Calculated properties

- ScTiB4 [P6/mmm], temperature: 1600: PET-MAD corrected by r2SCAN, by classical dynamics mean CLTE, 300 K to 1600 K (MD, DFT-corrected potential) 9.6 ppm/K